Computed values

Q: What does DFT-r2SCAN give for BaSrLaFeO₆ [F-43m, #216] (remark: not the ground state)?
A: The me* is 1.16 m0.

Task: estimate the DFT-PBEsol result for ordered Cd₀.₂₅Zn₀.₇₅Te [Pmm2, #25].
Answer: me* 0.08 m0

Q: What does TM give for SrBiO₂Cl [P2₁/m, #11]?
A: The me* is 0.91 m0.

Q: What does DFT-PBEsol give for Sr₃Sn₂GeF₁₈ [Immm, #71]?
A: The me* is 0.78 m0.

Q: What does DFT-r2SCAN give for Sc₂Zn₂O₅ [P-3m1, #164]?
A: The me* is 0.48 m0.

Q: What does DFT-r2SCAN give for Cs₂UI₄Br₂ [I4/mmm, #139] (remark: doubtful: the gap is so narrow that the bands may be inverted)?
A: The me* is 2.79 m0.

Task: estimate the DFT-PBEsol result for Cs2Br2Cl3F [P3m1].
Answer: me* 1.12 m0

Q: What does DFT-PBEsol give for Ge₅S₂Se₂Te [R3m, #160] (remark: doubtful: the gap is so narrow that the bands may be inverted)?
A: The me* is 0.14 m0.

Q: What does TM give for Li₂TlAsS₄ [I-42m, #121]?
A: The me* is 0.84 m0.

Task: estimate the HSE12s result for Mg2Sn2GeO8 [C2].
Answer: me* 0.33 m0

Task: estimate the DFT-PBEsol result for ordered InTe₀.₅S₀.₅ [Pmn2₁, #31] (remark: doubtful: the k-points may have missed a band edge, or a crossing of bands).
Answer: me* 0.24 m0

Q: What does DFT-PBEsol give for K2H2SeS [P1]?
A: The me* is 0.48 m0.

Task: estimate the HSEsol result for SnGeBi₄Te₈ [P2/m, #10].
Answer: me* 0.13 m0

Q: What does mTASK give for beta-sodium disulfide?
A: The me* is 0.75 m0.

Task: estimate the DFT (LDA) result for In₃SeF₇ [P3m1, #156].
Answer: me* 0.55 m0

Task: estimate the r2SCAN+rVV10 result for PbCdBr₂I₂ [C2/m, #12] (remark: doubtful).
Answer: me* 0.37 m0